Calculated properties

bare (10-10) facet of hexagonal wurtzite ZnO, surface Zn atom (bonded to 3 O, and to Cl of the adsorbate; 0.2 Å below the adsorbate-free surface's top heavy atom) beside the adsorbed product of the step Si2Cl6 → SiCl3* + SiCl3* (SiCl3 = trichlorosilyl), coverage 0.75 per nm² by r²SCAN ΔSCF on r²SCAN+rVV10 geometries (remark: its lab check passed, but had no case like this; the product may have lower forms) => Zn 2p3/2 chemical shift referenced to the substrate's own Zn 2p3/2 line 0.84 eV, Zn 2p3/2 BE shift from the substrate line (initial-state part only) 0.82 eV, relaxation contribution to the Zn 2p3/2 chemical shift with respect to the substrate peak 0.02 eV
clean p(2×2)-reconstructed Si0.5Ge0.5(100) surface with asymmetric dimers, Zn atom (bonded to 2 C, and to Ge of the surface) of intact adsorbed ZnEt2, coverage 0.82 per nm² by HSE06 ΔSCF on r²SCAN+rVV10 geometries (remark: not checked against measurements; one random arrangement of the alloy; at best metastable, as a reacted form is lower) => core-level shift ΔE_B of Zn 2p3/2 referenced to Zn bonded to 2 C in isolated DEZ molecules -2.16 eV